Compound & Space group & Method & Shear modulus [GPa] & Young's modulus [GPa] \\
\hline
EuYB$_2$O$_6$ & No. 225 & DFT-r2SCAN & 137 & 350 \\
CaLaNiN$_2$ (calcium lanthanum nickel nitride) & No. 63 & DFT-r2SCAN & 28 & 76 \\
LiNbO3-type LiUO$_3$ & - & r2SCAN+U & 59.6 & 147 \\
La2CuGa3 & P6/mmm & r2SCAN+rVV10 & 41 & 104 \\